{"compound": "Cr3NbTi2N6", "space_group": "P3m1", "system": "neutral nitrogen self-interstitial (N_i), 48-site supercell", "method": "r2SCAN", "largest atomic shift in the host crystal [angstrom]": 0.269}
{"compound": "RbNaTeBr6", "space_group": "P312", "system": "neutral Rb interstitial, 27-atom cell", "method": "r2SCAN", "largest atomic shift in the host crystal [angstrom]": 0.461}
{"compound": "MgAgSn", "space_group": "I4/mmm", "system": "neutral B interstitial, 30-atom cell", "method": "r2SCAN", "largest atomic shift in the host crystal [angstrom]": 0.287}
{"compound": "Ga4AsSb3", "space_group": "P-4m2", "system": "neutral interstitial copper atom (Cu_i), 32-site supercell", "method": "r2SCAN", "largest atomic shift in the host crystal [angstrom]": 0.142}
{"compound": "LaPd7", "space_group": "Fm-3m", "system": "neutral lanthanum self-interstitial (La_i), 32-site supercell", "method": "r2SCAN", "largest atomic shift in the host crystal [angstrom]": 1.147}
{"compound": "Sc8As3Te3Se", "space_group": "R-3m", "system": "neutral tellurium self-interstitial (Te_i), 30-site supercell", "method": "r2SCAN", "largest atomic shift in the host crystal [angstrom]": 0.080}
{"compound": "LaYRh2Ge4", "space_group": "C2/m", "system": "neutral germanium self-interstitial (Ge_i), 32-site supercell", "method": "r2SCAN", "largest atomic shift in the host crystal [angstrom]": 1.151}
{"compound": "Cu2As2O7 (copper(II) pyroarsenate)", "space_group": "C2/c", "system": "neutral missing oxygen atom (v_O) (site 3 of 4), 44-site supercell", "method": "HSE06", "remark": "not the ground state", "largest atomic shift in the host crystal [angstrom]": 0.306}
{"compound": "HfVBr6", "space_group": "P-31m", "system": "neutral hafnium self-interstitial (Hf_i), 24-site supercell", "method": "r²SCAN+D3(BJ)", "largest atomic shift in the host crystal [angstrom]": 0.256}
{"compound": "BaYPt2P2", "space_group": "P-3m1", "system": "neutral phosphorus self-interstitial (P_i), 24-site supercell", "method": "r2SCAN", "largest atomic shift in the host crystal [angstrom]": 1.341}
{"compound": "In8N3As5", "space_group": "Pmm2", "system": "neutral missing indium atom (v_In) (site 2 of 5), 32-site supercell", "method": "r2SCAN", "largest atomic shift in the host crystal [angstrom]": 0.455}
{"compound": "Cd3Se2Te", "space_group": "I-4m2", "system": "neutral tellurium self-interstitial (Te_i), 30-site supercell", "method": "HSE06", "largest atomic shift in the host crystal [angstrom]": 1.390}